Calculated properties

Compound & Space group & experiment & Method & off-diagonal fraction κ$_{OD}$/κ$_L$ at room temperature (BTE, r2SCAN) [%] & Ratio of the largest to the smallest principal lattice thermal conductivity at room temperature calculated with r2SCAN & Minimum over directions of the r2SCAN lattice thermal conductivity (LTC) at room temperature [W/(m K)] & Mode-averaged phonon linewidth normalized by frequency at room temperature with the r2SCAN meta-GGA [%] & Directionally averaged lattice thermal conductivity κ$_L$ at room temperature from the r2SCAN phonon BTE [W/(m K)] \\
\hline
coesite (SiO$_2$) & C2/c & SiO2 (amorphous, fused silica): thermal conductivity 1.34 W/(m K) (298 K) & Boltzmann equation in r2SCAN & 6.70 & 1.7 & 6.96 & 1.2 & 9.04 \\